{"compound": "monoclinic Ni3Al5", "space_group": "C2/m, no. 12", "method": "GGA-PBEsol", "V/N [Å^3/atom]": 13.0}
{"compound": "trigonal MoV3S4Se4", "space_group": "P3m1, no. 156", "method": "r2SCAN+rVV10", "total magnetic moment per atom [μB/atom]": 0.26}
{"compound": "monoclinic Ba4PtSeI2", "space_group": "P2/m, no. 10", "method": "MACE-MPA-0 (machine-learned potential)", "lowest optical-branch frequency at the BZ center (negative for an imaginary mode) [cm-1]": 36.98}
{"compound": "C10H22Cl4Se2Sn", "space_group": "C2/c", "system": "at 1 GPa", "method": "r2SCAN+rVV10", "calculated minimum vertical band gap [eV]": 3.288}
{"compound": "hexagonal URhIn", "space_group": "P-62m, no. 189", "method": "MACE-MPA-0 (machine-learned potential)", "V/N [Å^3/atom]": 21.0}
{"compound": "Fe3Co4Mn3", "space_group": "P3m1", "method": "GGA-PBEsol", "V/N [Å^3/atom]": 10.0}
{"compound": "orthorhombic WMo3VC5", "space_group": "Amm2, no. 38", "method": "r²SCAN", "calculated band-gap energy [eV]": 0.00}
{"compound": "sudovikovite (PtSe2)", "method": "MN12-L", "near-Fermi-level density of states (DOS, window half-width ≈ 0.2 eV) [states/eV per atom]": 0.061}
{"compound": "triclinic C6H2B2Cl2O4", "space_group": "P-1, no. 2", "system": "under 1 GPa", "method": "r2SCAN+D3(BJ)", "remark": "without LO-TO splitting", "top zone-centre optical mode [cm-1]": 3263}
{"compound": "KRbCd2Ir2Cl12", "space_group": "C2", "system": "+2% uniaxial strain along [100], other dimensions held", "method": "GGA-PBEsol", "calculated minimum vertical band gap [eV]": 2.224}
{"compound": "trigonal SnV2S5Te", "space_group": "P3m1, no. 156", "system": "(0001)-plane biaxial strain: +1.5%", "method": "DFT-LDA", "near-Fermi-level density of states (DOS, window half-width ≈ 0.2 eV) [states/eV per atom]": 0.789, "near-E_F spin polarization [%]": -15.52, "largest local magnetic moment (spin contribution) [μB]": 0.291}
{"compound": "orthorhombic In3Al2N4As", "space_group": "Imm2, no. 44", "system": "(001) in-plane biaxial strain of +1.6%, no out-of-plane cell relaxation", "method": "GGA-PBEsol", "near-Fermi-level density of states (DOS, window half-width ≈ 0.2 eV) [states/eV per atom]": 0.084, "strain energy per atom [meV atom⁻¹]": 6.345, "mean in-plane stress σ_∥ (positive = tensile) [GPa]": 4.183}